Computed values

The reaction O-H* + Ru(EtCp)(dmpd) → O-Ru(EtCp)* + Hdmpd (Ru(EtCp)(dmpd) = (2,4-dimethylpentadienyl)(ethylcyclopentadienyl)ruthenium) at a full inhibitor layer of (dimethylamino)trimethylsilane (bound by SiMe3(NMe2) + H* → SiC3H9* + C2H7N; 0.7 per nm²) on model SiOCH: methylated a-SiO<sub>2</sub>, 2.8 Si-CH<sub>3</sub> nm⁻², 1.4 OH nm⁻² (1.45 nm² slab cell, gas phase at 10 Pa) was studied in transition-state theory on r2SCAN+rVV10 (remark: not checked against measurements; from a constrained structure, not a true saddle; one patch of a glass that a learned potential made; the slab may have a lower form; the top may be a constrained point on the way into the layer; with estimated vibrations), where its log10 of the net rate per site in s⁻¹, ignoring competing reactions (150 °C) equals -16.2, its log10 of the net rate per site in s⁻¹, ignoring competing reactions (250 °C) equals -12.5 and its log10 of the net rate per site in s⁻¹, ignoring competing reactions (350 °C) equals -10.5.